Calculated properties

We ran r2SCAN+rVV10 on orthorhombic Pca2₁ Hf0.5Zr0.5O2 ((001) film with εxx = εyy = +1% in the film plane, one Hf16Zr16O64 SQS supercell, homogeneous reversal, former spacer layers carrying the polarization afterwards and former polar layers acting as spacers) and found that its mean anion displacement relative to the cations is 0.555 Å and its effective charge per anion over the polarisation reversal path is -1.92 e.
When polar orthorhombic (Pca21) Hf0.5Zr0.5O2 with Ti on 6.25% of the cation sites ((001) film at 0% biaxial strain, one quasi-random Hf15Zr15Ti2O64 cell, uniform polarization reversal with the polar and spacer layers swapping roles) is calculated with r2SCAN+rVV10, the mean anion displacement relative to the cations is 0.564 Å and the effective charge per anion over the polarisation reversal path is -1.96 e.
When Pca21-phase ZrO2 doped with 3.12% La and 3.12% Gd (cation-site basis) and containing 1.56% compensating O vacancies (O-site basis) (σ = 0, Zr30LaGdO63 SQS (one configuration), homogeneous P reversal through Pbcm, O anions traversing the metal planes) is calculated with r2SCAN+rVV10, the mean anion displacement relative to the cations is 0.701 Å and the effective charge per anion over the polarisation reversal path is -2.02 e.
When ZrO2 (polar orthorhombic, No. 29) doped with La on 3.12% of cation sites and F on 1.56% of anion sites (unstressed, one Zr31LaO63F SQS, uniform polarization inversion, polar → tetragonal → reversed polar) is calculated with r2SCAN+rVV10, the mean anion displacement relative to the cations is 0.566 Å and the effective charge per anion over the polarisation reversal path is -1.93 e.
When polar orthorhombic (Pca21) ZrO2 with Ge on 6.25% of the cation sites ((111) film at 0% biaxial strain, one quasi-random Zr30Ge2O64 cell, uniform polarization reversal through the tetragonal structure) is calculated with r2SCAN+rVV10, the mean anion displacement relative to the cations is 0.473 Å and the effective charge per anion over the polarisation reversal path is -1.94 e.
When wz-Al0.67Sc0.33N with a cation-site La concentration of 8.33% (uniform switching path through layered-hexagonal, (0001) film, ε_biax = -2%, one quasirandom Al28Sc16La4N48 cell) is calculated with r2SCAN+rVV10, the mean anion displacement relative to the cations is 1.189 Å and the effective charge per anion over the polarisation reversal path is -2.93 e.
When vacancy-compensated Be-doped wurtzite Al0.67Sc0.33N (Be on 6.25% of cation sites, vacancies on 2.08% of N sites) (σ = 0, Al29Sc16Be3N47 SQS (one configuration), homogeneous P reversal, wurtzite → h-BN-like → inverted wurtzite) is calculated with r2SCAN+rVV10, the mean anion displacement relative to the cations is 1.017 Å and the effective charge per anion over the polarisation reversal path is -3.03 e.
We ran r2SCAN+rVV10 on polar orthorhombic (Pca21) Hf0.5Zr0.5O2 with Al on 6.25% of the cation sites, Si on 3.12% of the cation sites and compensating vacancies on 1.56% of the O sites (stress-free, one quasi-random Zr15Hf14Al2SiO63 cell, uniform polarization reversal with oxygen crossing the cation planes, through Pbcm) (remark: the polar phase is strongly distorted) and found that its mean anion displacement relative to the cations is 0.854 Å and its effective charge per anion over the polarisation reversal path is -2.01 e.
When HfO2 (polar orthorhombic Pca2₁) doped with Yb on 6.25% of the cation sublattice and charge-balanced by vacancies on 1.56% of O sites (at zero stress, one Hf30Yb2O63 SQS realization, spatially uniform switching, roles of polar and spacer layers exchanged) is calculated with r2SCAN+rVV10, the mean anion displacement relative to the cations is 0.544 Å and the effective charge per anion over the polarisation reversal path is -1.94 e.
We ran r2SCAN+rVV10 on polar orthorhombic (Pca21) ZrO2 with Sc on 3.12% of the cation sites and Nb on 3.12% of the cation sites (stress-free, one quasi-random Zr30ScNbO64 cell, uniform polarization reversal with oxygen crossing the cation planes, through Pbcm) and found that its mean anion displacement relative to the cations is 0.696 Å and its effective charge per anion over the polarisation reversal path is -2.02 e.
We ran r2SCAN+rVV10 on ZrO2 (polar orthorhombic Pca2₁) doped with Mg on 3.12% of the cation sublattice and charge-balanced by vacancies on 1.56% of O sites ((111) film with εxx = εyy = +3% in the film plane, one Zr31MgO63 SQS supercell, homogeneous reversal via space group Pbcm, O atoms traversing the cation planes) (remark: the polar phase is strongly distorted) and found that its mean anion displacement relative to the cations is 0.831 Å and its effective charge per anion over the polarisation reversal path is -2.00 e.
We ran r2SCAN+rVV10 on Pca21-phase Hf0.5Zr0.5O2 doped with 3.12% Al and 3.12% Y (cation-site basis) and containing 1.56% compensating O vacancies (O-site basis) (unstressed, one Hf15Zr15AlYO63 SQS, uniform polarization inversion, polar → tetragonal → reversed polar) and found that its mean anion displacement relative to the cations is 0.517 Å and its effective charge per anion over the polarisation reversal path is -1.95 e.
When wz-Al0.67Sc0.33N with a cation-site In concentration of 12.5% (σ = 0, Al26Sc16In6N48 SQS (one configuration), homogeneous P reversal, wurtzite → h-BN-like → inverted wurtzite) is calculated with r2SCAN+rVV10, the mean anion displacement relative to the cations is 1.088 Å and the effective charge per anion over the polarisation reversal path is -3.02 e.
We ran r2SCAN+rVV10 on wz-AlN with a cation-site In concentration of 25% (σ = 0, Al36In12N48 SQS (one configuration), homogeneous P reversal, wurtzite → h-BN-like → inverted wurtzite) and found that its mean anion displacement relative to the cations is 1.233 Å and its effective charge per anion over the polarisation reversal path is -2.97 e.
We ran r2SCAN+rVV10 on HfO2 (polar orthorhombic Pca2₁) doped with Sc on 6.25% of the cation sublattice and charge-balanced by vacancies on 1.56% of O sites ((001) film with εxx = εyy = -3% in the film plane, one Hf30Sc2O63 SQS supercell, all polar units switched together via the tetragonal phase) and found that its mean anion displacement relative to the cations is 0.580 Å and its effective charge per anion over the polarisation reversal path is -2.05 e.
We ran r2SCAN+rVV10 on wz-AlN:Ca,Si with 8.33% Ca and 8.33% Si as percentages of all cation sites (uniform switching path through layered-hexagonal, (0001) film, ε_biax = +3%, one quasirandom Al40Ca4Si4N48 cell) and found that its mean anion displacement relative to the cations is 1.078 Å and its effective charge per anion over the polarisation reversal path is -3.07 e.
When polar orthorhombic (Pca21) HfO2 with Y on 6.25% of the cation sites, Si on 3.12% of the cation sites and compensating vacancies on 1.56% of the O sites (stress-free, one quasi-random Hf29Y2SiO63 cell, uniform polarization reversal with the polar and spacer layers swapping roles) is calculated with r2SCAN+rVV10 (remark: includes an atom's hop to another site), the mean anion displacement relative to the cations is 0.482 Å and the effective charge per anion over the polarisation reversal path is -1.94 e.
When polar orthorhombic (Pca21) ZrO2 with Sn on 3.12% of the cation sites and uncompensated vacancies on 3.12% of the O sites (stress-free, one quasi-random Zr31SnO62 cell, uniform polarization reversal with oxygen crossing the cation planes, through Pbcm) is calculated with r2SCAN+rVV10, the mean anion displacement relative to the cations is 0.694 Å and the effective charge per anion over the polarisation reversal path is -2.08 e.
We ran r2SCAN+rVV10 on polar orthorhombic (Pca21) Hf0.5Zr0.5O2 with Sc on 6.25% of the cation sites and compensating vacancies on 1.56% of the O sites ((001) film at +2% biaxial strain, one quasi-random Hf15Zr15Sc2O63 cell, uniform polarization reversal with oxygen crossing the cation planes, through Pbcm) and found that its mean anion displacement relative to the cations is 0.729 Å and its effective charge per anion over the polarisation reversal path is -2.08 e.
When Pca21-phase ZrO2 doped with 3.12% La and 3.12% Al (cation-site basis) and containing 1.56% compensating O vacancies (O-site basis) (unstressed, one Zr30LaAlO63 SQS, uniform polarization inversion, polar → tetragonal → reversed polar) is calculated with r2SCAN+rVV10, the mean anion displacement relative to the cations is 0.516 Å and the effective charge per anion over the polarisation reversal path is -1.98 e.
When Hf0.5Zr0.5O2 (polar orthorhombic Pca2₁) doped with Y on 6.25% of the cation sublattice and charge-balanced by vacancies on 1.56% of O sites ((111) film with εxx = εyy = +2% in the film plane, one Hf15Zr15Y2O63 SQS supercell, all polar units switched together via the tetragonal phase) is calculated with r2SCAN+rVV10, the mean anion displacement relative to the cations is 0.487 Å and the effective charge per anion over the polarisation reversal path is -1.95 e.
We ran r2SCAN+rVV10 on polar orthorhombic (Pca21) HfO2 with Ti on 6.25% of the cation sites ((111) film at -1% biaxial strain, one quasi-random Hf30Ti2O64 cell, uniform polarization reversal through the tetragonal structure) (remark: the tetragonal structure is distorted) and found that its mean anion displacement relative to the cations is 0.585 Å and its effective charge per anion over the polarisation reversal path is -1.96 e.
When cerium-doped Hf0.5Zr0.5O2 in the polar Pca2_1 phase, Ce on 6.25% of cation sites ((111) film with εxx = εyy = -1% in the film plane, one Hf15Zr15Ce2O64 SQS supercell, homogeneous reversal via space group Pbcm, O atoms traversing the cation planes) is calculated with r2SCAN+rVV10, the mean anion displacement relative to the cations is 0.694 Å and the effective charge per anion over the polarisation reversal path is -2.04 e.
When HfO2 (polar orthorhombic Pca2₁) doped with Sr on 3.12% of the cation sublattice and charge-balanced by vacancies on 1.56% of O sites ((001) film with εxx = εyy = -3% in the film plane, one Hf31SrO63 SQS supercell, homogeneous reversal via space group Pbcm, O atoms traversing the cation planes) is calculated with r2SCAN+rVV10, the mean anion displacement relative to the cations is 0.665 Å and the effective charge per anion over the polarisation reversal path is -1.95 e.
When wz-AlN with a cation-site La concentration of 8.33% (uniform switching path through layered-hexagonal, (0001) film, ε_biax = +3%, one quasirandom Al44La4N48 cell) is calculated with r2SCAN+rVV10, the mean anion displacement relative to the cations is 1.073 Å and the effective charge per anion over the polarisation reversal path is -3.04 e.
We ran r2SCAN+rVV10 on vacancy-compensated Ca-doped wurtzite Al0.75Sc0.25N (Ca on 12.5% of cation sites, vacancies on 4.17% of N sites) (σ = 0, Al30Sc12Ca6N46 SQS (one configuration), homogeneous P reversal, wurtzite → h-BN-like → inverted wurtzite) (remark: includes an atom's hop to another site) and found that its mean anion displacement relative to the cations is 0.868 Å and its effective charge per anion over the polarisation reversal path is -3.06 e.
We ran r2SCAN+rVV10 on Sc,Nb-codoped polar orthorhombic HfO2 (Pca2₁) with 6.25% Sc and 6.25% Nb on the cation sites (unstressed, one Hf28Sc2Nb2O64 SQS, uniform polarization inversion, polar → tetragonal → reversed polar) and found that its mean anion displacement relative to the cations is 0.572 Å and its effective charge per anion over the polarisation reversal path is -1.96 e.
We ran r2SCAN+rVV10 on polar orthorhombic (Pca21) HfO2 with uncompensated vacancies on 3.12% of the O sites ((111) film at -2% biaxial strain, Hf32O62 cell, uniform polarization reversal through the tetragonal structure) and found that its mean anion displacement relative to the cations is 0.632 Å and its effective charge per anion over the polarisation reversal path is -1.95 e.
We ran r2SCAN+rVV10 on HfO2 (polar orthorhombic Pca2₁) doped with Ga on 18.8% of the cation sublattice and charge-balanced by vacancies on 4.69% of O sites (σ = 0, Hf26Ga6O61 SQS (one configuration), homogeneous P reversal through Pbcm, O anions traversing the metal planes) and found that its mean anion displacement relative to the cations is 0.883 Å and its effective charge per anion over the polarisation reversal path is -2.02 e.
When Hf0.5Zr0.5O2 (polar orthorhombic, No. 29) doped with Sc on 6.25% of cation sites and F on 3.12% of anion sites (unstressed, one Hf15Zr15Sc2O62F2 SQS, uniform polarization inversion, polar → tetragonal → reversed polar) is calculated with r2SCAN+rVV10, the mean anion displacement relative to the cations is 0.567 Å and the effective charge per anion over the polarisation reversal path is -1.89 e.
When Hf0.5Zr0.5O2 (polar orthorhombic Pca2₁) doped with Er on 12.5% of the cation sublattice and charge-balanced by vacancies on 3.12% of O sites (at zero stress, one Hf14Zr14Er4O62 SQS realization, spatially uniform switching, roles of polar and spacer layers exchanged) is calculated with r2SCAN+rVV10, the mean anion displacement relative to the cations is 0.448 Å and the effective charge per anion over the polarisation reversal path is -1.99 e.
We ran r2SCAN+rVV10 on Pca21-phase HfO2 doped with 12.5% Al and 6.25% Ti (cation-site basis) and containing 3.12% compensating O vacancies (O-site basis) (at zero stress, one Hf26Al4Ti2O62 SQS realization, spatially uniform switching, roles of polar and spacer layers exchanged) (remark: the polar phase is strongly distorted) and found that its mean anion displacement relative to the cations is 0.446 Å and its effective charge per anion over the polarisation reversal path is -1.96 e.